Calculated properties

- beta-Ga2O3 (C2/m), complex of a Hf-for-Ga substitution and a H interstitial defect, charge 0, on the Ga site with 6 O at 1.94 to 2.07 Å, atom: O with 3 Ga at 1.87 to 1.88 Å, 2.3 Å from the defect: r2SCAN ΔSCF (remark: such values missed their lab check) core-level O 1s binding-energy shift (relative to the same site in the perfect crystal) -0.47 eV, core-level O 1s binding-energy shift (relative to the mean over O's sites in the perfect crystal) -0.35 eV, initial-state part of the O 1s shift (relative to the same site in the perfect crystal) -0.32 eV, final-state (screening) part of the O 1s shift (relative to the same site in the perfect crystal) -0.15 eV
- ligand redistribution NbH3Cl2(g) + SiH4(g) → NbH4Cl(g) + SiH3Cl(g): PW6B95-D3(BJ)//ωB97X-D3(BJ) (remark: not checked against measurements; the saddle lies below the separated products) activation enthalpy at 298 K (from separated reactants, singlet path) 58.2 kJ/mol
- beta-Si3N4 (P63/m), Tc on Si's site, net spin 2 μB at charge -3 and 3 μB at charge -4, in a metastable form at charge -3: HSE (remark: one charge is never the lowest (negative U); a lower electronic state was found; an unsure charge correction; such energies were too low in their lab check) vertical emission energy if radiative (electron capture at charge -3) 0.82 eV, vertical photoionization energy (electron release from charge -4) 3.40 eV, vertical emission energy if radiative (hole capture at charge -4) 2.37 eV, vertical photoionization energy (hole release from charge -3) 4.95 eV
- interstitial Ag in amorphous Zr2Al2O7, charge +1, Fermi level at mid-gap, mean over cells' lowest sites: PBEsol on r2SCAN geometries (remark: not checked against measurements; a learned potential made the glass) solution energy (against bulk Ag) 1.72 eV, solution energy (against a free Ag atom) -1.37 eV
- MoO2I adsorbed on Mo/Si-terminated tetragonal MoSi2(110): detailed balance with unit sticking on optB88-vdW//rev-vdW-DF2 (remark: the same calculation in rev-vdW-DF2 missed its lab check on binding energies) log10 of the desorption rate constant in s⁻¹ (200 °C) -32.3, log10 of the desorption rate constant in s⁻¹ (300 °C) -23.4, log10 of the desorption rate constant in s⁻¹ (400 °C) -17.2
- TaN (P-62m), K migration by the vacancy mechanism, on Ta's site, paired with a vacancy of Ta, rich limits set by the pure elements or spontaneous vacancies, ignoring other compounds: RPBE on r2SCAN geometries (remark: the same calculation in r2SCAN missed its lab check; may not be converged with the cell's size; diffusion in real samples may be far faster) activation energy of diffusion with equilibrium vacancies (Ta-rich) 6.11 eV, activation energy of diffusion with equilibrium vacancies (N-rich) 4.14 eV
- a-In–Ga–Zn–O with cation ratio In:Ga:Zn = 1:3:2, Zn atom (bonded to 4 O; to 5 O without the defect; 2.53 Å from the defect) at an O vacancy (charge +2; the missing O was bonded to 1 In, 1 Ga and 2 Zn; nearest metals Ga at 2.0 Å, Zn at 2.1 Å, Zn at 2.5 Å, In at 2.7 Å and Ga at 3.5 Å): HSE06 on r2SCAN geometries (remark: such values missed their lab check; a learned potential made the glass; includes a lasting rearrangement of the glass) quadrupole coupling C_Q of ⁶⁷Zn -19.4 MHz
- InSe multilayer of 4 layers with stacking sequence AbbA, BccB, CbbC, BaaB, sites lettered from the bottom, anions in capitals: optB86b-vdW (remark: not checked against measurements; sensitive to the choice of valence shells) interlayer binding energy (per interface) 18.72 meV/Å²
- zinc-blende AlAs (F-43m), Ge on Al's site, net spin 0 μB at charge +1 and 1 μB at charge 0: HISS (remark: this method missed its lab check) transition level above valence band (+1/0) 2.15 eV, transition level below conduction band (+1/0) 0.22 eV
- amorphous SiOₓ with x = 1.5 (modelled as Si44O66), one HF molecule, at one cell's lowest site, centred 2.51 Å from the nearest atom of the undisturbed glass, closest contact H to O 1.59 Å, at rest: r2SCAN+rVV10 (remark: the glass is a bond-switching model) Bader charge of the molecule -0.05 e, bond length in the molecule 0.965 Å, largest displacement of an atom of the glass 0.09 Å, strain energy of the glass 0.08 eV
- zinc blende GeSi, Ag-for-Si substitution, an ordered alloy, charge -2, spin 1/2, about C1 symmetry, nucleus: Si with 4 Ge at 2.39 to 2.41 Å, 6.06 Å from the atom with the most spin: r2SCAN on HSE06 geometries (remark: the isotropic part lacks core polarization) isotropic ²⁹Si hyperfine coupling a -22.2 MHz, axial ²⁹Si hyperfine coupling b (A∥ = a + 2b) -3.24 MHz
- alpha-Al2O3 (R-3c), C on Al's site next to C on O's site, charge 0, C1 symmetry, local vibrational mode: the highest of 3, shared by the defect's C and C: RPBE at r2SCAN's lattice (remark: its lab check passed, but had no case like this) harmonic wavenumber 1506 cm-1
- monoclinic O2Zr, complex of a Si-for-Zr substitution and a Ta-for-Zr substitution, charge 0, spin 1/2, about C1 symmetry, nucleus: Zr with 7 O at 2.04 to 2.28 Å, 3.47 Å from the atom with the most spin: HSE (remark: hardly checked against measurements for such a metal; this charge is never the stable one; the isotropic part is numerically unsure by about 3 MHz; the isotropic part lacks core polarization) isotropic ⁹¹Zr hyperfine coupling a -7.58 MHz
- α-cristobalite SiO2(101) with 4.9 single Si-OH groups per nm², reaction O-V(NMe2)3* → O-VH(NMe2)2* + MeN=CH2 (β-hydride elimination; following O-H* + V(NMe2)4 → O-V(NMe2)3* + HNMe2; the grafted V is bonded to one O of the surface), 1.63 nm² cell: RPBE//r2SCAN+rVV10 (remark: not checked against measurements; the reference surface isn't in its lowest form) activation barrier (from the start of the path) 2.44 eV, reverse barrier (from the adsorbed products) 0.69 eV, overall barrier (largest rise from any state to a later one, desorption included) 2.44 eV
- Ru (P63/mmc), randomly distributed substitutional Mn on Ru sites, 3.1 per 100 lattice sites, begun with parallel moments, atoms at rest, averaged over directions, two spin channels in parallel: PBEsol + Kubo-Greenwood (remark: the extrapolation to zero broadening is over 20% unsure; spin mixing could raise it; may be somewhat high, as the method gives the perfect crystal a resistivity too; functionals differ widely on it) residual resistivity 0.90 μΩ cm, residual resistivity per defect concentration 0.29 μΩ cm per % of sites
- lone Re ad-atom on Al(111): r2SCAN+rVV10 (remark: the adatom is metastable, as it's lower once it enters or rearranges the surface; functionals disagree on its spin) energy change on exchange with a surface atom -3.245 eV
- B2Ta (P6/mmm), Ca diffusing by the vacancy mechanism, on Ta's site, paired with a vacancy of Ta: optB86b-vdW on r2SCAN geometries (remark: not checked against measurements) solute-vacancy binding energy (positive if they attract) 0.00 eV
- the reaction Cu(Cp)* → Cu* + (Cp)* on Al/Cu-terminated η2-CuAl(001) (axes b < c < a): RPBE//rev-vdW-DF2 activation barrier from the adsorbed reactant 0.64 eV
- additional Cl atom in a-Ir45Ta55, in one cell, at the highest saddle of the easiest endless path, with nearby atoms Ir 2.27, Ta 2.31, Ta 2.34, Ta 2.40, Ta 2.49, Ta 2.90 Å away, without zero-point energy: r²SCAN (remark: not checked against measurements; a site's energy may be too low, if the glass itself settled; a most stable site has a host atom moved to another place, and a lower one may have been missed; for H in metallic glasses such barriers are mostly above the measured ones; a learned potential made the glass) activation energy of diffusion 2.73 eV
- ligand redistribution SiHCl3(g) + BBr3(g) → SiHBrCl2(g) + BBr2Cl(g): transition-state theory with Eckart tunneling on CCSD(T)//ωB97X-D3(BJ) (remark: not checked against measurements; its basis overbinds saddles with such heavy atoms, so the barrier is probably too low) log10 of the rate constant in cm³ molecule⁻¹ s⁻¹ (100 °C, high-pressure limit) -32.9, log10 of the rate constant in cm³ molecule⁻¹ s⁻¹ (200 °C, high-pressure limit) -29.2, log10 of the rate constant in cm³ molecule⁻¹ s⁻¹ (300 °C, high-pressure limit) -26.7, log10 of the rate constant in cm³ molecule⁻¹ s⁻¹ (400 °C, high-pressure limit) -24.9
- bilayer of GaSe-type GaInSe2 (Se-In-Ga-Se from the bottom) on ZrSe2 midway between AbC AbbA and AbC BccB stacking, sites lettered from the bottom, anions in capitals, strained to a common lattice: DFT-LDA (remark: not checked against measurements) energy relative to AbC AbbA stacking 26.32 meV per unit cell, interlayer spacing between the facing atomic planes 3.028 Å, electrostatic potential step (vacuum above minus below) 347.9 mV
- GaN (wurtzite), Ca content 16.7% and Ti content 16.7% of cation sites, (0001) film at 0% biaxial strain, one quasi-random Ga32Ca8Ti8N48 cell, uniform polarization reversal through the layered hexagonal structure: HSE06 on r2SCAN+rVV10 geometries calculated band gap (at the transition state) 2.29 eV
- polar orthorhombic HfO2 (Pca21), complex of an Al-for-Hf substitution and a Ti-for-Hf substitution, charge 0, spin 1/2, about C1 symmetry, nucleus: Hf with 7 O at 2.06 to 2.32 Å, 3.54 Å from the atom with the most spin: r2SCAN on HSE06 geometries (remark: a lower, rearranged state exists; the electron may be partly the host's own; the isotropic part lacks core polarization) isotropic ¹⁷⁷Hf hyperfine coupling a -5.21 MHz, axial ¹⁷⁷Hf hyperfine coupling b (A∥ = a + 2b) 0.29 MHz
- amorphous In-Ga oxide (In:Ga = 1:1), O atom (bonded to 3 In and 1 Ga; to 2 In and 1 Ga without the defect; 3.33 Å from the defect) at an O vacancy holding one H (charge -1; as H on metal; the missing O was bonded to 2 In and 1 Ga; nearest metals Ga at 1.5 Å, In at 1.8 Å, In at 2.3 Å, Ga at 3.0 Å and Ga at 3.3 Å): HSE06 on r2SCAN geometries (remark: such values missed their lab check; a learned potential made the glass; it may ionize in a larger cell; metals trap two of the electrons, and in HSE06 such forms are almost never as stable as charge +1) quadrupole coupling C_Q of ¹⁷O 4.07 MHz
- low-density amorphous structure of InGaZnO4 at 4.75 grams per cubic centimetre, In atom (neighbours O at 2.05, 2.13 and 2.16 Å; nearest metal Zn at 3.02 Å; 2.11 Å from the defect) with the most spin in its sphere at an O vacancy (charge +1; the missing O was bonded to 2 In and 1 Zn; nearest metals In at 2.1 Å, Zn at 2.4 Å, Zn at 2.8 Å, Zn at 3.7 Å and Ga at 4.0 Å): LAK on r2SCAN geometries (remark: a learned potential made the glass; this form is never the stable one in HSE06) net s spin on the atom (in its PAW sphere) 0.221 electrons, net p spin on the atom (in its PAW sphere) 0.095 electrons, net d spin on the atom (in its PAW sphere) -0.011 electrons
- ligand redistribution InHF2(g) + BH3(g) → InH2F(g) + BH2F(g): ωB97X-D3(BJ) reaction entropy at 298 K and 1 bar 8.0 J/(mol K), zero-point contribution to the reaction enthalpy 0.9 kJ/mol
- hexagonal La2O3 (P-3m1), complex of an Al-for-La substitution and an Al-for-La substitution, charge 0, atom: Al with 4 O at 1.77 to 1.86 Å and 1 Al at 2.65 Å, part of the defect: PBEsol ΔSCF on r2SCAN geometries (remark: such values missed their lab check, which had only other elements) core-level Al 2p binding-energy shift (relative to Al on La's site at charge 0) 0.33 eV
- NH2/NH3-terminated AlN(0001) (3:1, one adsorbate on each top Al atom), surface Al atom (bonded to 3 N, and to O of the adsorbate; 1.9 Å below the adsorbate-free surface's top heavy atom) beside reacted CO2 (turned into CH2NO2 (with NH2 from the slab, on Al)), coverage 1.00 per nm²: r2SCAN ΔSCF on r2SCAN+rVV10 geometries (remark: its lab check passed, but had no case like this; the slab has an unscreened polarization field; other products may be lower) final-state (screening) part of the Al 2p3/2 shift (relative to the substrate's own line) 0.21 eV
- gaseous CH2ClI, name: chloroiodomethane: binary-encounter-Bethe (BEB) theory on G0W0 levels//ωB97X-D3(BJ) (remark: not checked against measurements) electron-impact ionization rate coefficient (Maxwellian electrons, kT = 2 eV) 4.4e-16 m³/s, electron-impact ionization rate coefficient (Maxwellian electrons, kT = 3 eV) 3.4e-15 m³/s, electron-impact ionization rate coefficient (Maxwellian electrons, kT = 5 eV) 2e-14 m³/s, electron-impact ionization rate coefficient (Maxwellian electrons, kT = 10 eV) 9.4e-14 m³/s
- 2H-MoTe2, Na-for-Mo substitution: r2SCAN+rVV10 with HSE06 band edges zero phonon line (hole capture at charge -2) 0.71 eV, relaxation energy (hole capture at charge -2) 0.05 eV, emission width at 300 K (hole capture at charge -2) 0.12 eV
- 4H-CSi, complex of a Cl-for-C substitution and an O interstitial defect, 4H polytype, charge +3, on the C site with 4 Si at 1.88 to 1.90 Å, atom: O with 1 C at 1.43 Å and 1 Si at 1.62 Å, part of the defect: PBEsol ΔSCF on r2SCAN geometries (remark: such values missed their lab check) core-level O 1s binding-energy shift (relative to O on C's site at charge +2) -0.95 eV
- vapor-phase silylation Ni(acac)2 + SiH2Cl2 → Ni(SiHCl2)(acac) + Hacac, Hacac: acetylacetone (enol), acac: acetylacetonate: transition-state theory with Eckart tunneling on PW6B95-D3(BJ)//ωB97X-D3(BJ) (remark: not checked against measurements; a ground state's spin is unsure; needs a change of spin, so may be far slower) log10 of the rate constant in cm³ molecule⁻¹ s⁻¹ (100 °C, triplet path, high-pressure limit) -32.8, log10 of the rate constant in cm³ molecule⁻¹ s⁻¹ (200 °C, triplet path, high-pressure limit) -29.1, log10 of the rate constant in cm³ molecule⁻¹ s⁻¹ (300 °C, triplet path, high-pressure limit) -26.7, log10 of the rate constant in cm³ molecule⁻¹ s⁻¹ (400 °C, triplet path, high-pressure limit) -25.0